DFT results

monoclinic Ti2P2As3Br3 in #8
functional: DFT (LDA)
formation energy from the elements: -0.58 eV/atom